Calculated properties

(2×1)-reconstructed Ge(100) surface with one Ge–OH and one Ge–H per dimer, all Ge–OH on the same side of the row, Cl atom (bonded to Ge of the surface; accepting an H bond from O) of reacted HCl (split into Cl (on Ge) and H2O (with OH from the slab, with no bond to the surface)), surface concentration Γ = 0.78 nm⁻² by r²SCAN+rVV10 (remark: other products may be lower) => bond length between adsorbate Cl and surface Ge 2.23 angstrom, H-bond distance as acceptor, measured to the H on the donor O 2.45 angstrom, height along the surface normal, measured from the adsorbate-free slab's topmost heavy atom 0.4 angstrom